Calculated properties

arsenic vacancy with an added fluorine atom near the interface of Al2O3 deposited on cation-terminated In0.5Ga0.5As(001), 2.0 Å into the In0.5Ga0.5As from interface 1, its upper cation-terminated (001) face against Al2O3 by r²SCAN (remark: one site in one model; one charge is only metastable; the same calculation in HSE06 missed its lab check) => ε(+2/0) − E_VBM, In0.5Ga0.5As -0.05 eV, ε(0/-1) − E_VBM, In0.5Ga0.5As 1.05 eV, ε(0/-2) − E_VBM, In0.5Ga0.5As 0.86 eV, ε(-1/-2) − E_VBM, In0.5Ga0.5As 0.67 eV